First-principles data

HSE06 run on Au2 Co1 La5 (No. 55) finished: density of states N(E) averaged over approximately EF ± 0.4 eV = 0.827 states/eV per atom
HSE06 run on Au1 La4 Pb1 Pt2 (No. 25) finished: density of states N(E) averaged over approximately EF ± 0.4 eV = 0.624 states/eV per atom
HSE06 run on Ir1 Rh2 Ta3 (No. 123), neutral Ta vacancy defect (Vac_Ta) (next to 4 Ir, 4 Rh and 4 Ta), supercell size: 24 atoms finished: density of states N(E) averaged over approximately EF ± 0.4 eV = 0.599 states/eV per atom
r2SCAN+SOC run on Ge5 Sn3 (No. 42), Si at the Ge position (Si_Ge) (site 2 of 3), sublattice concentration 1/20 finished: density of states N(E) averaged over approximately EF ± 0.4 eV = 0.059 states/eV per atom